Simulation summary

gaseous diiodosilane (SiH2I2), Si atom (bonded to 2 H and 2 I), free molecule; HSE06 ΔSCF on r2SCAN+rVV10 geometries; silicon 2p3/2 ionisation energy referred to the vacuum level and calibrated against one measured line: 108.07 eV; XPS chemical shift of Si 2p3/2 vs. Si bonded to 4 H in SiH$_{4}$(g): 0.97 eV